Simulation summary

Task: estimate the DFT (LDA) result for a sheet of BiI3.
Answer: ionization energy 6.37 eV